With r2SCAN + spin-orbit coupling + Boltzmann transport, we obtain for Pd3Ca2Ge (#166) (remark: the same calculation in r2SCAN missed its lab check) an a-axis phonon-limited resistivity at 673 K of 42.3 μΩ cm, an electrical resistivity due to phonon scattering at 673 K, current along c of 21.5 μΩ cm and a phonon-limited electrical resistivity at 673 K, averaged over directions of 32.0 μΩ cm.

With HSE06 ΔSCF on r2SCAN geometries, we obtain for an O atom (neighbours Ga at 1.86 Å (which has 5 O), Ga at 1.88 Å (5 O), Zn at 1.89 Å (4 O); 2.9 Å from the defect) at an O vacancy holding one H (charge -1; as H on metal; the missing O was bonded to 1 In, 2 Ga and 1 Zn; nearest metals Zn at 1.8 Å, Ga at 2.2 Å, Ga at 2.4 Å, In at 2.5 Å and Ga at 2.9 Å) in glassy InGaZnO4 (remark: not checked against measurements; a learned potential made the glass; it may ionize in a larger cell; metals trap two of the electrons, and in HSE06 such forms are almost never as stable as charge +1; includes a lasting rearrangement of the glass; without the cell's charged background, about 0.2 eV higher per unit of positive charge) an O 1s core-level shift (CLS) from the mean O binding energy in the pristine film of -0.30 eV.

Calculations on the mean line of the regular Ga atoms inside the GaN in a stack of GaN capped with Si3N4 on its polar surfaces with HSE06 ΔSCF (remark: one small model of the interface) yield a Ga 2p binding energy measured from the GaN valence-band maximum minus that of gaseous GaCl3 measured from the vacuum level of -11.12 eV.

With r2SCAN ΔSCF on r2SCAN+rVV10 geometries, we obtain for a Mo atom (in C6H16MoN3; bonded to 3 N, and to O of the surface) of the adsorbed product of the step O-Mo(NtBu)2(NMe2)* → O-Mo(NtBu)(NMe2)(NH)* + Me2C=CH2 (earlier: Mo(NtBu)2(NMe2)2 binds at O-H and loses NMe2 as HNMe2) on α-cristobalite SiO2(101) with 4.9 single silanols per nm² (coverage 0.61 per nm²) (remark: not checked against measurements; the product may have lower forms; less sure for a transition metal in a compound) a core-level Mo 3d5/2 binding-energy shift (relative to Mo bonded to 4 N in gaseous Mo(NtBu)2(NMe2)2) of 1.38 eV, an initial-state part of the Mo 3d5/2 shift (relative to Mo bonded to 4 N in gaseous Mo(NtBu)2(NMe2)2) of 1.64 eV and a final-state (screening) part of the Mo 3d5/2 shift (relative to Mo bonded to 4 N in gaseous Mo(NtBu)2(NMe2)2) of -0.26 eV.

Calculations on a surface Ta atom (bonded to 5 N, and to I of the adsorbate; 0.6 Å below the adsorbate-free surface's top heavy atom; one of 2 alike) beside reacted SiH2I2 (split into H2ISi (on Ta) and I (on Ta)) on bare, distorted (100) surface of cubic TaN (areal coverage of 0.65 per square nanometer) with r2SCAN ΔSCF on r2SCAN+rVV10 geometries (remark: its lab check passed, but had no case like this; the thin slab distorts; the surface is metastable, as it has a lower form; the slab is probably too thin, so it may be 0.4 eV off; other products may be lower) yield a Ta 4f7/2 core-level shift with respect to the substrate line of -0.14 eV, a Ta 4f7/2 CLS in the initial-state approximation, relative to the substrate peak of -0.20 eV and a final-state term of ΔE_B(Ta 4f7/2) relative to the substrate peak of 0.06 eV.

Calculations on wurtzite GaN with Mg on 16.7% of the cation sites and Hf on 16.7% of the cation sites ((0001) film at +2% biaxial strain, one quasi-random Ga32Mg8Hf8N48 cell) with DFT (LDA) (remark: not checked against measurements) yield an ε_11^S (static, ⊥ c) of 10.97 and a static dielectric tensor component ε_33 at fixed strain of 14.28.

With rev-vdW-DF2//r2SCAN+rVV10, we obtain for AlMe2Cl adsorbed on hydroxylated anatase TiO2(001), with 4.7 terminal OH per nm² (associative (non-dissociative) adsorption at 0.78 nm⁻²) (remark: not checked against measurements; the real surface's reconstruction is left out; at best metastable, as a reacted form is lower in r2SCAN+rVV10) a binding energy relative to ½ (Me2AlCl)2 in the gas phase (negative = more stable than the free molecule) of -0.82 eV.

With DFT-r2SCAN, we obtain for boron displaced off-center from the iridium lattice site in iridium (Ir) (#225) (remark: not checked against measurements) a formation energy relative to the most stable B site of 0.44 eV.

Calculations on an interstitial O2 molecule in amorphous In-Ga-Zn oxide (In:Ga:Zn = 2:1:1) (at a site beside a void where it rests at charge 0 as a triplet O2 molecule, with O bonded to no metal, and O bonded to Zn at 2.38 Å, In at 2.63 Å) with HSE06 (relaxed in HSE06) (remark: a learned potential made the glass; not checked against measurements, and a related check on crystals missed; one site in one model) yield an effective two-electron correlation energy (U_eff) of -0.24 eV.

Calculations on [WOF3(OH)(H2O)] in water (distorted octahedral singlet complex) with ωB97M-V/SMD//B3LYP-D4 with no outer waters yield a lowest W–F bond order (Wiberg) of 0.63, a greatest Wiberg index W(W–F) of 0.67, a tungsten–oxo Wiberg bond order (WBO) of 1.87, a tungsten–hydroxo Wiberg bond order (WBO) of 0.99 and a Wiberg bond order between W and coordinated water of 0.21.

Calculations on a Zn atom (neighbours O at 2.01, 2.02, 2.06 and 2.23 Å; H at 1.78 Å; nearest metal In at 2.97 Å; 1.78 Å from the defect) at interstitial H (charge -1; as H on metal; nearest metals Zn at 1.8 Å, In at 1.9 Å, Ga at 2.7 Å, In at 3.2 Å and Ga at 3.2 Å) in amorphous InGaZnO_x (In/Ga/Zn molar ratio 1/3/2) with DFT-r2SCAN (remark: not checked against measurements; a learned potential made the glass; usually not the lowest form at this charge; without the cell's charged background, about 0.2 eV higher per unit of positive charge; with the core hole its sign may differ) yield an initial-state zinc 1s core-electron binding energy minus its mean value in the film without defects of -0.05 eV and an initial-state Zn 1s core-level binding energy shift relative to the same atom in the defect-free structure of 0.32 eV.

Calculations on AlN (wurtzite), Y content 33.3% of cation sites (fully relaxed Al32Y16N48 supercell, one special quasi-random structure) with DFT-r2SCAN (remark: not checked against measurements) yield a cell length a of 3.350 Å and a unit-cell edge c of 5.181 Å.

With DFT-HSE06, we obtain for hydrogen interstitial near the heterointerface of an amorphous Hf0.5Zr0.5O2 film on amorphous SiO2 (amorphous Hf0.5Zr0.5O2 layer, 0.1 Å away from interface 1, bonded to 1 oxygen when the charge is +1 and to 1 hafnium when it is -1) (remark: one site in one model; a metastable level; includes a wider rearrangement of the stack; not converged with the cell's size; this method missed its lab check) a (0/-1) charge transition level above the VBM of amorphous Hf0.5Zr0.5O2 of 1.78 eV, a trap level (0/-1) below E_C of a-Hf0.5Zr0.5O2 of 3.53 eV, a (0/-1) charge transition level above the VBM of amorphous SiO2 of 2.56 eV and a trap level (0/-1) below E_C of a-SiO2 of 4.92 eV.

With r2SCAN+rVV10, we obtain for the 180° domain wall on (100) in polar orthorhombic (Pca21) ZrO2 (with the tetragonal pattern kept and the polar layers in register, at +1% biaxial strain across the polar axis) (remark: not checked against measurements) a domain-wall energy of 192.7 mJ/m², an energy barrier for collective wall migration by one step (O remains in its cation tetrahedron) of 70.9 mJ/m², an electric field at which the rigid-wall migration barrier vanishes at 0 K, with oxygen staying inside its cation tetrahedron of 6.9 MV/cm, a ΔP across the wall (O staying in its cation tetrahedron) of 99.8 μC/cm² and a wall-normal expansion of 3 pm.

Calculations on the ligand-exchange pathway from MoF6 + TiCl4 to MoClF5 + TiCl3F in the gas phase with transition-state theory with Eckart tunneling on ωB97M-V//ωB97X-D3(BJ) (ωB97X-V for some structures) (remark: not checked against measurements) yield a log10(k_∞/k_coll) at 100 °C of -11.4, a log10(k_∞/k_coll) at 200 °C of -10.1, a log10(k_∞/k_coll) at 300 °C of -9.3 and a log10(k_∞/k_coll) at 400 °C of -8.6.

Calculations on the Si-N hydrolysis reaction, assisted by H2PO4⁻, in aqueous etching of silicon nitride (modeled as a Si(OH)3-NH2 cluster) (plus 3 explicit H2O, etchant conc. 1 M, proceeding associatively) with ωB97M-V/SMD//B3LYP-D4 (remark: this method missed its lab check) yield a ΔG(separated reactants → reactant complex) at 25 °C of 12.0 kJ mol⁻¹, a ΔG(separated reactants → TS1) for Si-O formation with 2 H transfers at 25 °C of 23.0 kJ mol⁻¹, a G(adduct intermediate) − G(separated reactants) at 25 °C of -10.7 kJ mol⁻¹, a Gibbs free energy of TS2 (Si–N bond cleavage) relative to the separated reactants at 25 °C of 2.8 kJ mol⁻¹ and a Gibbs free energy change from the separated reactants to the product complex at 25 °C of -52.7 kJ mol⁻¹.

Calculations on CHC(C)O adsorbed on Rh(211) with an O precoverage of 5.6 nm⁻² (surface cell area 1.07 nm²) with rev-vdW-DF2 (remark: the search may have missed a lower arrangement of the layer) yield a net adsorbate charge (Bader partitioning of the electron density) of -0.48 e, a change in surface work function after adsorption of 0.32 eV and a highest unscaled harmonic adsorbate frequency ω_max of 2984 1/cm.

With r2SCAN-D4//ωB97X-D3(BJ), we obtain for the fragmentation of NI into nitrogen and iodine atoms in the vapor phase (remark: not checked against measurements) a bond strength (BDE, 0 K) of 1.89 eV.

With transition-state theory on rev-vdW-DF2//r2SCAN+rVV10, we obtain for the reaction Si3H8(g) + H* → Si2H5* + SiH4(g) (exchange with a surface group; the molecule's Si atom gives one of its own H atoms to the leaving group, and takes the surface's) at a surface Si atom on H/Si(110) (1.25 nm² surface cell) (remark: not checked against measurements) a log10[k(800 °C)/s⁻¹], starting from the adsorbed state of 4.7.

Calculations on the reaction Ge-H* + MoO2Cl2 → Ge-MoO2Cl* + HCl (ligand exchange on a hydrogen-ended surface) on Ge(111) with each top-layer Ge atom bearing one H (1.25 nm² surface cell) with r2SCAN+rVV10 yield a TS distance between the H and Cl atoms that become bonded of 1.45 Å, a TS distance between the Mo and Ge atoms that become bonded of 2.81 Å, a d(Ge–H) at the TS (bond cleaved) of 2.04 Å, a d(Mo–Cl) at the TS (bond cleaved) of 2.63 Å and a lower bound on the imaginary frequency of the transition state of 284 1/cm.

With rev-vdW-DF2//r2SCAN+rVV10, we obtain for the reaction [C2H3O2]* + Mo(NMe2)4 → NMe2* + [C2H3O2]Mo(NMe2)3* (Mo(NMe2)4 = tetrakis(dimethylamido)molybdenum) at a full inhibitor layer of acetic acid (bound by AcOH → C2H3O2* + ½ H2; 7.4 per nm²) on bare W(110) (1.48 nm² cell) (remark: not checked against measurements; from a constrained structure, not a true saddle) a transition-state energy relative to the separated reactants of 8.04 eV and an E_a from the adsorbed state of 8.51 eV.

With r2SCAN ΔSCF on r2SCAN+rVV10 geometries, we obtain for a W atom (in C12H31N4W; bonded to 4 N, and to O of the surface) of reacted W(NtBu)2(NMe2)2 (turned into C12H31N4W (with H from the slab, on O)) on Al2O3 (amorphous, 7.2 surface OH per nm²) (areal coverage of 0.45 per square nanometer) (remark: not checked against measurements; one small patch, and a learned potential made the glass; the surface is metastable, as it has a lower form; other products may be lower; less sure for a transition metal in a compound) a core-level W 4f7/2 binding-energy shift (relative to W bonded to 4 N in gaseous W(NtBu)2(NMe2)2) of 0.66 eV, an initial-state part of the W 4f7/2 shift (relative to W bonded to 4 N in gaseous W(NtBu)2(NMe2)2) of 1.25 eV and a final-state (screening) part of the W 4f7/2 shift (relative to W bonded to 4 N in gaseous W(NtBu)2(NMe2)2) of -0.59 eV.

With RPBE ΔSCF on r2SCAN+rVV10 geometries, we obtain for an O atom (in C8H10O2Ru; bonded to C, and to 2 Mo of the surface) of reacted tricarbonyl(2,3-dimethylbutadiene)ruthenium (split into C8H10O2Ru (on Mo and O) and CO (on Mo)) on p(2×1)-O/Mo(110) (0.5 ML, threefold hollow) (areal coverage of 0.89 per square nanometer) (remark: its lab check passed, but had no case like this; other products may be lower) an O 1s binding energy (referenced to the Fermi level, calibrated to one measured line) of 531.65 eV.

Calculations on the oxidation by the HO2⁻ anion in water of the Si-Ge bond in a Si(OSiH3)3-GeH3 cluster representing SiGe with a native oxide layer (1 M etchant, +3 explicit H2O, multi-step oxidation) with r2SCAN-D4/SMD//B3LYP-D4 (remark: this method missed its lab check; no saddle was found, so a constrained structure stands in for it) yield a first transition-state free energy referenced to the reactants at infinite separation (silicon–oxygen bond formation, 25 °C) of 31.4 kJ mol⁻¹.

With DFT-PBEsol, we obtain for interstitial C at the asymmetric 22° grain boundary (10 -9 -1 7)/(5 -11 6 7) in hcp Ru (site ranked 20 of 101 from the most stable by a learned potential, 0.84 solute atoms per nm²) (remark: not checked against measurements) an impurity segregation energy from the most stable site in the ruthenium bulk (negative if the impurity is bound) of -1.33 eV.

Calculations on the 36 In atoms in amorphous In-Ga-Zn oxide (In:Ga:Zn = 3:1:2) (defect-free, quenched sample 5) with LAK on r2SCAN geometries (remark: such values missed their lab check, which had only other elements; a learned potential made the glass) yield a mean absolute ¹¹⁵In quadrupolar coupling constant C_Q over all sites of 194 MHz, a ¹¹⁵In QCC C_Q (mean magnitude over the 4 atoms with an oxygen coordination number of 4) of 238 MHz, a ¹¹⁵In QCC C_Q (mean magnitude over the 20 atoms with an oxygen coordination number of 5) of 192 MHz and a ¹¹⁵In QCC C_Q (mean magnitude over the 12 atoms with an oxygen coordination number of 6) of 184 MHz.

Calculations on an ordered monolayer of the alcohol C4H10O (R-OH → RO* + ½ H2, R = butyl) on bare Co(0001) (4.76 molecules per nm², 1 per cell) with r2SCAN+rVV10 on rev-vdW-DF2 geometries (remark: this kind of calculation missed its lab check; such changes were mostly too negative) yield a coating-induced work function change of -2.13 eV.

Calculations on an isolated pair of neutral Ba and Au atoms (lowest electronic state found, relative to the separate atoms) with scalar-relativistic ωB97M-V (remark: not checked against measurements) yield an interaction energy ΔE_int at 0.4 Å of 9198.9 eV, an interaction energy ΔE_int at 0.45 Å of 6442.4 eV, an interaction energy ΔE_int at 0.5 Å of 4666.5 eV, an interaction energy ΔE_int at 0.6 Å of 2597.0 eV, an interaction energy ΔE_int at 0.7 Å of 1499.4 eV and an interaction energy ΔE_int at 0.8 Å of 908.4 eV.

With one-shot HSE06 on r2SCAN+rVV10 orbitals and geometries, we obtain for an isolated slab with 8 metal-atom layers built from bulk ferroelectric Pca21 Hf0.5Zr0.5O2 in the (011) orientation (polar axis c, Hf and Zr in alternate planes, at -3% biaxial strain, bare, faces named by its polarization as cut) (remark: not checked against measurements) a ΔE_bulk of the parent crystal at the same strain vs. the strain-free m-phase (P21/c) of 141.1 meV per cation.

With B2GP-PLYP-D3(BJ)//ωB97X-D3(BJ), we obtain for the gas-phase dissociation Mo(NtBu)2(NH2)2 → Mo(NtBu)2(NH2) + NH2 (remark: not checked against measurements) a bond strength (BDE, 0 K) of 3.77 eV.

Calculations on Li4Ba3Bi4 (Immm) (r2SCAN structure, axes a < b < c) with r2SCAN + spin-orbit coupling + Boltzmann transport with a constant mean free path (remark: the same calculation in r2SCAN missed its lab check; without dispersion, so weakly bound layers or chains may lie too far apart; so anisotropic that a polycrystal's value can lie far from the mean) yield a Hall carrier density at 295 K from the absolute value of the average Hall coefficient of 0.175 ×10²² cm⁻³ and a 295 K Hall mobility per nm of MFP of 3.79 cm² V⁻¹ s⁻¹.

With LAK + Landauer transport, we obtain for the C11b WSi2(110)/TiN(111)/C11b WSi2(110) junction with 7 atomic layers of Ti-terminated rock-salt TiN (stacking sequence from the bottom, 3:7:3 surface-cell match, coherency strain at most 1%, relative azimuthal rotation of close-packed rows between neighbours 19° then 19°) (remark: the same calculation in r2SCAN missed its lab check on sharp joins of pure metals; an idealized interface; sensitive to the cell, as the crystal has few channels) a RA product of 9.03 fΩ m², a mean electron reflectivity of 54.4 % and an area-normalised Landauer conductance, G/A of 0.06025 ×10¹⁵ S/m².